The (111) surface of Ir5Al8 (Pm-3m) (slab: large) was studied in the study of adsorption in BEEF-vdW (on RPBE's structures), where its Bayesian error estimate σ for the adsorption energy of fluorine (BEEF-vdW) equals 0.23 eV.